First-principles data

DFT-r2SCAN gives Ag3 Cs8 in P-3m1 a ρ of 2.34 g/cm³ and an atomization energy per atom of 1.25 eV/atom.

r2SCAN+rVV10 gives Hg1 Pt1 Se1 in F-43m a ρ of 12.45 g/cm³, an energy relative to competing phases of 429 meV atom⁻¹, an atomization energy per atom of 3.08 eV/atom and a total density of states (TDOS) at EF of 0.56 per eV per atom.

DFT-r2SCAN gives C3 Lu4 in I-43d a ρ of 11.16 g/cm³, an energy relative to competing phases of -8 meV atom⁻¹ and an atomization energy per atom of 6.24 eV/atom.

DFT-r2SCAN gives Al2 As1 Sb1 Te2 Zn2 in P21 a ρ of 4.85 g/cm³, an energy relative to competing phases of 29 meV atom⁻¹ and an atomization energy per atom of 2.99 eV/atom.

r2SCAN+rVV10 predicts that Hf1 N1 S1 in P-3m1 has a ρ of 8.08 g/cm³, an energy relative to competing phases of 192 meV atom⁻¹ and an atomization energy per atom of 6.41 eV/atom.

r2SCAN+rVV10 predicts that La3Pb in Pm-3m has a ρ of 8.07 g/cm³, an atomization energy per atom of 4.45 eV/atom and a total density of states (TDOS) at EF of 1.216 per eV per atom.

r2SCAN+rVV10 predicts that Sn(TeO3)2 in P21/c has a ρ of 5.52 g/cm³, an energy relative to competing phases of 34 meV atom⁻¹ and an atomization energy per atom of 4.19 eV/atom.

DFT-r2SCAN predicts that Sn6GeO8 in F-43m has a ρ of 5.19 g/cm³ and an atomization energy per atom of 4.52 eV/atom.

DFT-r2SCAN gives As1 Ga1 Ge2 Si4 in I-4 a ρ of 3.90 g/cm³, an energy relative to competing phases of 128 meV atom⁻¹ and an atomization energy per atom of 4.00 eV/atom.

vdW-DF-cx gives S1 Se2 Ti1 in P21/m a ρ of 4.97 g/cm³ and an energy relative to competing phases of 23 meV atom⁻¹.

DFT-r2SCAN predicts that Li2 Mg1 Si1 in F-43m has a ρ of 1.71 g/cm³, an energy relative to competing phases of 18 meV atom⁻¹ and an atomization energy per atom of 2.65 eV/atom.

DFT-r2SCAN predicts that B4 C4 La1 Y1 in P4/mbm has a ρ of 4.86 g/cm³, an energy relative to competing phases of -3 meV atom⁻¹, an atomization energy per atom of 6.86 eV/atom and a total density of states (TDOS) at EF of 0.17 per eV per atom.

DFT-r2SCAN gives Li2 Pt1 in P6/mmm a ρ of 8.68 g/cm³, an energy relative to competing phases of -53 meV atom⁻¹, an atomization energy per atom of 3.50 eV/atom and a total density of states (TDOS) at EF of 0.22 per eV per atom.

DFT-r2SCAN gives Cu2 La1 P2 in I4/mmm a ρ of 6.38 g/cm³, an energy relative to competing phases of -1 meV atom⁻¹, an atomization energy per atom of 4.53 eV/atom and a total density of states (TDOS) at EF of 0.30 per eV per atom.

DFT (LDA) predicts that Ti2Ta in I4/mmm has a ρ of 9.41 g/cm³, an energy relative to competing phases of 89 meV atom⁻¹ and a total density of states (TDOS) at EF of 1.87 per eV per atom.

DFT-r2SCAN gives NiAs-type MnSe a ρ of 5.63 g/cm³, an energy relative to competing phases of 14 meV atom⁻¹ and an atomization energy per atom of 3.80 eV/atom. When MnSe (Fm-3m) is measured, the density is 5.55 g/cm³ (288 K). When MnSe (α, Fm-3m) is measured, the cohesive energy is 697.5 kJ/mol (298 K, mass spectrometry).